Computed values

## SnGeO4 (space group P21/c), +0.5% biaxial strain in the (001) plane
PBE results
lattice parameter a: 5.569 Å
b: 4.717 Å
lattice constant c: 5.546 Å
density: 6.310 g/cm³
avg. NN distance rNN: 1.937 Å
shortest center-to-vertex distance in the Ge coordination polyhedron: 1.892 Å

## MnFe2Ni9 (space group P-3m1), biaxially strained by +4.5% in the (0001) plane
PBE results
lattice parameter a: 5.248 Å
lattice constant c: 6.001 Å
density: 8.060 g/cm³
avg. NN distance rNN: 2.497 Å
shortest center-to-vertex distance in the Fe coordination polyhedron: 2.496 Å
d_max from Fe to its first coordination shell: 2.624 Å

## Co2PtPd2Ni3 (space group Pmm2)
PBEsol results
lattice parameter a: 3.596 Å
b: 3.686 Å
lattice constant c: 7.346 Å
density: 11.97 g/cm³
avg. NN distance rNN: 2.532 Å
shortest center-to-vertex distance in the Ni coordination polyhedron: 2.515 Å

## Cd6HgTe7 (space group R3m)
PBE results
lattice parameter a: 4.686 Å
lattice constant c: 80.26 Å
density: 5.772 g/cm³
avg. NN distance rNN: 2.867 Å